First-principles data

Q: What does DFT-r2SCAN give for N1 P1 Sc1 Ti2 [Cmcm, #63]?
A: The total magnetic moment per atom is 0.00 μB/atom.

Q: What does r2SCAN+rVV10 give for a neutral In vacancy in In3Te2Se2 [C2/m] (In-rich)?
A: The formation energy is 0.70 eV.

Q: What does DFT-r2SCAN give for CuTaO3 (copper tantalum oxide) [R-3c, #167]?
A: The volume is 11.0 Å^3/atom.

Q: What does DD-r2SCANH with spin-orbit coupling give for wurtz-stannite Cu2CdSiSe4?
A: The excess of the smallest direct bandgap over the fundamental bandgap at the DD-r2SCANH level is 0.00 eV.

Q: What does DFT-r2SCAN give for Ba2AuScO4 [P4/mmm]?
A: The total magnetic moment per atom is 0.00 μB/atom.

Task: estimate the the study of a defect in DD-RSH-CAM (in r2SCAN+rVV10's lattice) result for a tellurium vacancy in ordered Mg0.25Hg0.75Te [P-43m, #215].
Answer: distance of the deepest anion-vacancy transition level from the closest band edge in DD-RSH-CAM 0.31 eV and donor level below the CBM (DD-RSH-CAM) 0.31 eV

Q: What does DFT (LDA) give for the (10-10) facet of Nb3AlC2 (niobium aluminum carbide) [P63/mmc, #194]?
A: The E_surf is 2.48 J/m2.

Task: estimate the DFT-r2SCAN result for ZrMn6GaGe5 [P-6m2].
Answer: elastic shear modulus 105 GPa and tensile modulus 252 GPa

Q: What does r2SCAN+U give for Ca4CoO6 (calcium cobalt oxide) [R-3c, #167]?
A: The elastic shear modulus is 70 GPa and the tensile modulus is 176 GPa.

Q: What does r2SCAN+rVV10 give for Er4Sb3 (erbium antimonide) [I-43d, #220]?
A: The lowest antisite pair formation energy is 4.98 eV.

Q: What does r2SCANh give for Mg8InAl15Ge8N32 [I-4]?
A: The theoretical E_g is 4.45 eV.

Task: estimate the DFT-r2SCAN result for a dilute I solute in Hf2BN [Cmcm].
Answer: enthalpy of solution of I substituting for N 6.79 eV, heat of solution of iodine on the nitrogen sublattice at the solubility limit 8.18 eV and change in supercell volume on replacing one nitrogen atom with iodine 24.2 Å3